cubic Rh1 Si1 [P2₁3, #198] (B20 structure, in tension along [100], other stresses relaxed) was studied in r2SCAN, where its distance between the Rh-Si neighbours that the load stretches most (at 0% tensile strain) equals 2.527 Å, its distance between the Rh-Si neighbours that the load stretches most (at 1% tensile strain) equals 2.552 Å, its distance between the Rh-Si neighbours that the load stretches most (at 2.5% tensile strain) equals 2.598 Å, its distance between the Rh-Si neighbours that the load stretches most (at 3.8% tensile strain) equals 2.644 Å, its distance between the Rh-Si neighbours that the load stretches most (at 4.4% tensile strain) equals 2.674 Å and its distance between the Rh-Si neighbours that the load stretches most (at 5% tensile strain) equals 2.705 Å.